Simulation summary

## CuIn6Bi in P4/mmm
HSE06 hybrid DFT results
density of states within about 0.4 eV of the Fermi energy: 0.370 states/eV per atom

## Cd4SeTe3 in Pm, neutral antisite cadmium on the tellurium sublattice (site 4 of 6), 32-atom cell, from the pure elements
r2SCAN meta-GGA results
formation energy: 3.0 eV